DFT results

DFT-r2SCAN gives C on O's site with added H near the interface of amorphous Al2O3 on amorphous In3GaZn2O8 (2.3 Å into the amorphous In3GaZn2O8 from interface 1) (remark: one site in one model; includes a wider rearrangement of the stack; an unsure charge correction; the passivant doesn't stay bonded at the defect; its depth differs with its charge; not checked against measurements) an Eb(H) referenced to H interstitial 5.3 Å inside a-In₃GaZn₂O₈, bound > 0, EF = EV of a-In₃GaZn₂O₈ of -0.65 eV, an E_bind (> 0 if bound) relative to interstitial H 5.3 Å into amorphous In₃GaZn₂O₈, EF at mid-gap (a-In₃GaZn₂O₈) of -0.65 eV and a binding energy (positive if bound) relative to interstitial H 5.3 Å into the amorphous In₃GaZn₂O₈, Fermi level at the CBM of amorphous In₃GaZn₂O₈ of -0.65 eV.